Computed values

Ca2O4Ti (001) (space group I4/mmm, #139), terminated by O over Ca | r2SCAN | outward displacement of the outermost O atoms relative to the slab centre: 0.00 Å
Ti3B4 (space group Immm), (001) surface, ending in Ti over B | r2SCAN | outward displacement of the outermost Ti atoms relative to the slab centre: -0.08 Å